DFT results

Task: estimate the transition-state theory on optB88-vdW//r²SCAN+rVV10 result for the reaction O-[C4H12NSi]* + TiCl4 → O-TiCl3* + [C4H12NSi]Cl at a full inhibitor layer of bis(dimethylamino)dimethylsilane (bound by SiMe2(NMe2)2 + H* → SiC4H12N* + C2H7N; 2.1 per nm²), less one molecule per cell, on amorphous SiO2 with 4.1 OH per nm² (1.45 nm² cell, gas at 10 Pa) (remark: not checked against measurements; one patch of a glass that a learned potential made; the reference layer relaxed to a lower form; the slab has a lower form; with estimated vibrations).
Answer: log k (base 10, k in s⁻¹) for the surface reaction from the adsorbed state at 250 °C -2.9

Task: estimate the transition-state theory on optB88-vdW//r²SCAN+rVV10 result for the reaction O-[C3H9Si]* + Hf(NMe2)4 → O-Hf(NMe2)3* + [C3H9Si]NMe2 (Hf(NMe2)4 = tetrakis(dimethylamido)hafnium) at a full inhibitor layer of (dimethylamino)trimethylsilane (bound by SiMe3(NMe2) + H* → SiC3H9* + C2H7N; 2.5 per nm²) on amorphous HfO₂ with 6.7×10¹⁴ OH/cm² (1.19 nm² cell, gas at 10 Pa) (remark: not checked against measurements; an unconfirmed saddle; one patch of a glass that a learned potential made; other bonds change too; with estimated vibrations).
Answer: log k (base 10, k in s⁻¹) for the surface reaction from the adsorbed state at 250 °C -8.4

Q: What does transition-state theory on optB88-vdW//r²SCAN+rVV10 give for the reaction [CH3O3S]* + Hf(NMe2)4 → NMe2* + [CH3O3S]Hf(NMe2)3 (Hf(NMe2)4 = tetrakis(dimethylamido)hafnium) at a full inhibitor layer of methanesulfonic acid (bound by MeSO3H + NH2* → CH3SO3* + NH3; 3.4 per nm²), less one molecule per cell, on a-Si₃N₄ with 4.3 NH₂/nm² and 4.3 NH/nm² (1.16 nm² cell, gas at 10 Pa) (remark: not checked against measurements; an unconfirmed saddle; its edge-sharing tetrahedra may be unusually reactive; one patch of a glass that a learned potential made; the slab has a lower form; with estimated vibrations)?
A: The log k (base 10, k in s⁻¹) for the surface reaction from the adsorbed state at 250 °C is -5.0.

Q: What does transition-state theory on rev-vdW-DF2//r²SCAN+rVV10 give for the reaction [C2H3O2]* + HfCl4 → Cl* + [C2H3O2]HfCl3* at a full inhibitor layer of acetic acid (bound by AcOH → C2H3O2* + ½ H2; 7.4 per nm²) on clean W(110) surface (1.48 nm² cell, gas at 10 Pa) (remark: not checked against measurements; an unconfirmed saddle; with estimated vibrations)?
A: The log k (base 10, k in s⁻¹) for the surface reaction from the adsorbed state at 250 °C is -15.8.

Q: What does transition-state theory on HSE06-D3(BJ)//r²SCAN+rVV10 give for the reaction Mo(MeCp)(CO)2(NO) → Mo(MeCp)(CO)(NO)* + CO (Mo(MeCp)(CO)2(NO) = dicarbonyl(methylcyclopentadienyl)(nitrosyl)molybdenum) at a full inhibitor layer of (dimethylamino)trimethylsilane (bound by SiMe3(NMe2) + H* → SiC3H9* + C2H7N; 2.7 per nm²) on amorphous Al₂O₃ with 7.2×10¹⁴ OH/cm² (1.11 nm² cell, gas at 10 Pa) (remark: not checked against measurements; an unconfirmed saddle; one patch of a glass that a learned potential made; the slab has a lower form; with estimated vibrations)?
A: The log k (base 10, k in s⁻¹) for the surface reaction from the adsorbed state at 250 °C is -14.9.

Q: What does transition-state theory on rev-vdW-DF2//r²SCAN+rVV10 give for the reaction [C5H4N]* + Hf(NMe2)4 → NMe2* + [C5H4N]Hf(NMe2)3* (Hf(NMe2)4 = tetrakis(dimethylamido)hafnium) at a full inhibitor layer of pyridine (bound by pyridine → C5H4N* + ½ H2; 4.6 per nm²), less one molecule per cell, on clean Mo(110) surface (1.54 nm² cell, gas at 10 Pa) (remark: not checked against measurements; from a constrained structure, not a true saddle; with estimated vibrations)?
A: The log k (base 10, k in s⁻¹) for the surface reaction from the adsorbed state at 250 °C is -4.0.

Q: What does transition-state theory on optB88-vdW//r²SCAN+rVV10 give for the reaction SiH3(NiPr2) → SiH3* + NiPr2* (SiH3(NiPr2) = (diisopropylamino)silane) at a full inhibitor layer of butanethiol (bound by BuSH → C4H9S* + ½ H2; 5.7 per nm²), less one molecule per cell, on clean Ru(0001) surface (1.57 nm² cell, gas at 10 Pa) (remark: not checked against measurements; from a constrained structure, not a true saddle; the inhibitors move aside, over an unknown barrier; with estimated vibrations)?
A: The log k (base 10, k in s⁻¹) for the surface reaction from the adsorbed state at 250 °C is -16.2.